First-principles data

Compound, System, Functional, Remark, Result
bare (100)-oriented copper surface, "ordered monolayer of the phosphonic acid C4H11O3P (R-PO(OH)2 → RPO3H* + ½ H2, R = butyl), 3.94 molecules per nm², 1 per cell", rev-vdW-DF2, not checked against measurements, "reaction energy per molecule (from the uncoated surface and the gas, negative if favourable) -1.89 eV; reaction energy per area (from the uncoated surface and the gas, negative if favourable) -7.4 eV/nm²; work function of the uncoated surface 4.82 eV"
bare (110)-oriented tungsten surface, "ordered monolayer of the amine C12H27N (R-NH2 → RNH2*, R = dodecyl), 4.04 molecules per nm², 2 per cell", r²SCAN+rVV10 on rev-vdW-DF2 geometries, not checked against measurements, "reaction energy per molecule (from the uncoated surface and the gas, negative if favourable) -2.20 eV; work function of the uncoated surface 5.02 eV"
clean monoclinic HfO2(001), "ordered monolayer of the sulfonic acid C8H18O3S (R-SO3H → RSO3* + H*, R = octyl, H* on a surface anion), 2.53 molecules per nm², 2 per cell", r²SCAN+rVV10 on rev-vdW-DF2 geometries, not checked against measurements; includes a rearrangement of the surface, "reaction energy per molecule (from the uncoated surface and the gas, negative if favourable) -3.91 eV"
bare (0001)-oriented ruthenium surface, "ordered monolayer of the phosphonic acid C8H19O3P (R-PO(OH)2 → RPO3H* + ½ H2, R = octyl), 4.54 molecules per nm², 2 per cell", r²SCAN+rVV10 on rev-vdW-DF2 geometries, not checked against measurements, "reaction energy per molecule (from the uncoated surface and the gas, negative if favourable) -3.02 eV; work function of the uncoated surface 5.16 eV"
bare (101) surface of anatase TiO2, "ordered monolayer of the amine C6H7N (R-NH2 → RNH2*, R = phenyl), 5.17 molecules per nm², 2 per cell", r²SCAN+rVV10 on rev-vdW-DF2 geometries, not checked against measurements, "reaction energy per molecule (from the uncoated surface and the gas, negative if favourable) -1.17 eV"
uncoated TiN(100) substrate, "ordered monolayer of the carboxylic acid C7H6O2 (R-COOH → RCOO* + ½ H2, R = phenyl), 3.74 molecules per nm², 1 per cell", rev-vdW-DF2, not checked against measurements, "reaction energy per molecule (from the uncoated surface and the gas, negative if favourable) -2.56 eV; reaction energy per area (from the uncoated surface and the gas, negative if favourable) -9.5 eV/nm²; work function of the uncoated surface 3.20 eV"
alpha-phase Al2O3 with a clean exposed (0001) plane, "ordered monolayer of the thiol C6HF5S (R-SH → RS* + H*, R = pentafluorophenyl, H* on a surface anion), 2.04 molecules per nm², 2 per cell", BEEF-vdW on rev-vdW-DF2 geometries, "not checked against measurements; a surface atom has sunk, which raises the work function, and another form may be as low", "reaction energy per molecule (from the uncoated surface and the gas, negative if favourable) -1.82 eV"
bare (110)-oriented molybdenum surface, "ordered monolayer of the carboxylic acid C19H38O2 (R-COOH → RCOO* + ½ H2, R = octadecyl), 4.77 molecules per nm², 1 per cell", BEEF-vdW on rev-vdW-DF2 geometries, "not checked against measurements; a carboxylate has bent over, and binds through its carbon too", "reaction energy per molecule (from the uncoated surface and the gas, negative if favourable) -2.73 eV"
bare Au(111), "ordered monolayer of the alkyne C10H18 (R-C≡CH → RCC* + ½ H2, R = octyl), 5.49 molecules per nm², 2 per cell", BEEF-vdW on rev-vdW-DF2 geometries, not checked against measurements; without the herringbone reconstruction, "reaction energy per molecule (from the uncoated surface and the gas, negative if favourable) 0.20 eV; work function of the uncoated surface 5.37 eV"
bare monoclinic WO3(001), "ordered monolayer of the phosphonic acid C4H11O3P (R-PO(OH)2 → RPO3H* + H*, R = butyl, H* on a surface anion), 1.84 molecules per nm², 1 per cell", r²SCAN+rVV10 on rev-vdW-DF2 geometries, "not checked against measurements; protons moved, so the layer isn't quite the equation's product", "reaction energy per molecule (from the uncoated surface and the gas, negative if favourable) -2.53 eV"